Simulation summary

[HSE06] tetragonal ZnAl2Se4 (zinc aluminum selenide) (P-42m): formation enthalpy = -0.98 eV per atom
[PBEsol] trigonal Zn-In compound Zn2In3 (P-3m1): frequency of the lowest Γ-point optical mode (negative values denote imaginary frequencies) = 59.51 cm^-1
[HSE06] monoclinic PbGe (lead germanide) (C2/m), at 2 GPa: density of states N(E) averaged over approximately E_F ± 0.2 eV = 0.081 states/eV per atom
[HSE06] tetragonal In2Ni4Ti4SbP (I-4): volume = 16.1 Å^3/atom
[r²SCAN+D3(BJ)] monoclinic Zr3S3SeTe2 (Cm), +3% biaxial strain in the (001) plane, other dimensions held: frequency of the lowest Γ-point optical mode (negative values denote imaginary frequencies) = 41.19 cm^-1
[MACE-MPA-0 (machine-learned potential)] tetragonal Fe-Mn-Al compound FeMn3Al2 (P4/mmm): volume = 12.3 Å^3/atom
[r²SCAN+SOC] tetragonal W-Rh-Al compound W4RhAl5 (P4/m), on the lattice of Ru4RhAl5: density of states N(E) averaged over approximately E_F ± 0.2 eV = 0.541 states/eV per atom
[PBEsol] SrNiSnGe2 (I4mm): (ρλ)_ab = 12.70 10⁻¹⁶ Ω m², ρ_0 × λ (∥ c) = 20.11 10⁻¹⁶ Ω m², ν (Hill average) = 0.310, polycrystalline P-wave velocity = 4.278 km s⁻¹, shear sound speed (polycrystalline) = 2.243 km s⁻¹, θ_D^el = 273.2 K